Calculated properties

MgErNi4 (space group F-43m) was studied in PBEsol+SOC, where its density of states within about 0.2 eV of the Fermi level equals 1.862 states/eV per atom, its largest spin moment on one atom equals 2.479 μB and its largest orbital moment on one atom, in size equals 3.427 μB.
Within r2SCAN, SbAl4N2As3 (space group I-4m2) (remark: doubtful) is found to have a density of states within about 0.2 eV of the Fermi level of 0.287 states/eV per atom.
Ti3RuZn2 (space group P4/mmm) was studied in r²SCAN+rVV10, where its density of states within about 0.2 eV of the Fermi level equals 0.401 states/eV per atom.
Within TM, Y3PbC (space group Pm-3m) (+1.6% biaxial strain in the (110) plane, other dimensions held) is found to have a density of states within about 0.2 eV of the Fermi level of 0.490 states/eV per atom, an energy relative to the unstrained cell of 7.299 meV/atom and a mean in-plane stress, positive in tension of 3.107 GPa.